First-principles data

CsAgPo in P4/nmm, No. 129, +1% equibiaxial strain in (001) by PBEsol (remark: without LO-TO splitting) -> highest-frequency Γ mode without LO–TO splitting 92 cm⁻¹